Computed values

r²SCAN run on LuSiNO2 [Imma, orthorhombic] finished: energy of formation = -2.5 eV per atom
HSEsol run on GaCo4Pt4 [I4/mmm, tetragonal] finished: net moment = 1.1 μB per atom